{"compound": "a 5-layer stack of BN in Ab Ba Ac Cb Bc stacking", "system": "sites lettered from the bottom, anions in capitals", "method": "optB86b-vdW", "remark": "not checked against measurements", "out-of-plane distance between the interfacial atomic planes of layers 1 and 2 from the bottom [Å]": 3.271, "out-of-plane distance between the interfacial atomic planes of layers 2 and 3 from the bottom [Å]": 3.247, "out-of-plane distance between the interfacial atomic planes of layers 3 and 4 from the bottom [Å]": 3.251, "out-of-plane distance between the interfacial atomic planes of layers 4 and 5 from the bottom [Å]": 3.275}
{"compound": "a 5-layer stack of WSe2 in AbA CaC AbA BaB AcA stacking", "system": "sites lettered from the bottom, anions in capitals", "method": "optB86b-vdW", "remark": "not checked against measurements", "out-of-plane distance between the interfacial atomic planes of layers 1 and 2 from the bottom [Å]": 3.199, "out-of-plane distance between the interfacial atomic planes of layers 2 and 3 from the bottom [Å]": 3.199, "out-of-plane distance between the interfacial atomic planes of layers 3 and 4 from the bottom [Å]": 3.188, "out-of-plane distance between the interfacial atomic planes of layers 4 and 5 from the bottom [Å]": 3.199}
{"compound": "5-layer stack of WS2 in AbA CaC BcB CaC AcA stacking", "system": "atomic planes listed from the bottom, A/B/C for anions and a/b/c for cations", "method": "rev-vdW-DF2", "remark": "not checked against measurements", "out-of-plane distance between the interfacial atomic planes of layers 1 and 2 from the bottom [Å]": 3.051, "out-of-plane distance between the interfacial atomic planes of layers 2 and 3 from the bottom [Å]": 3.050, "out-of-plane distance between the interfacial atomic planes of layers 3 and 4 from the bottom [Å]": 3.050, "out-of-plane distance between the interfacial atomic planes of layers 4 and 5 from the bottom [Å]": 3.056}